Simulation summary

Within r²SCAN+SOC, HSi3Y5 in #193 (structure optimized with r2SCAN) (remark: a lower, magnetic state may exist) is found to have a G/A (ballistic) across (0001) of 0.295 ×10¹⁵ S/m², a G/A (ballistic) across (10-10) of 0.194 ×10¹⁵ S/m², a G/A (ballistic) across (11-20) of 0.195 ×10¹⁵ S/m² and a G/A (ballistic) across (10-11) of 0.263 ×10¹⁵ S/m².
Within LAK, NiAs-type CuSn (remark: not checked against measurements) is found to have a G/A (ballistic) across (0001) of 0.778 ×10¹⁵ S/m², a G/A (ballistic) across (10-10) of 0.809 ×10¹⁵ S/m², a G/A (ballistic) across (11-20) of 0.809 ×10¹⁵ S/m², a G/A (ballistic) across (10-11) of 0.783 ×10¹⁵ S/m² and a direction-averaged specific Sharvin conductance of 0.784 ×10¹⁵ S/m².
CaGaN in P4/nmm (r2SCAN structure) was studied in r²SCAN+SOC, where its G/A (ballistic) across (001) equals 0.132 ×10¹⁵ S/m², its G/A (ballistic) across (100) equals 0.349 ×10¹⁵ S/m², its G/A (ballistic) across (110) equals 0.363 ×10¹⁵ S/m², its G/A (ballistic) across (101) equals 0.318 ×10¹⁵ S/m² and its G/A (ballistic) across (111) equals 0.347 ×10¹⁵ S/m².
Within GGA-PBEsol, Heusler Ni2ScSn (structure optimized with r2SCAN) is found to have a G/A (ballistic) across (001) of 0.557 ×10¹⁵ S/m², a G/A (ballistic) across (110) of 0.616 ×10¹⁵ S/m² and a G/A (ballistic) across (111) of 0.643 ×10¹⁵ S/m².